| formula | symmetry | functional | largest Brillouin figure n⁷p²/ρv [10⁻⁹ m² s/kg] | change of the mean refractive index with pressure [10⁻³ per GPa] | largest stress-optic coefficient [per TPa] | largest acousto-optic figure of merit for longitudinal sound [10⁻¹⁵ s³/kg] |
|---|---|---|---|---|---|---|
| AgMgVO4 | Pnma | r2SCAN+rVV10 | 424.2 | 6.22 | 8.95 | 5.40 |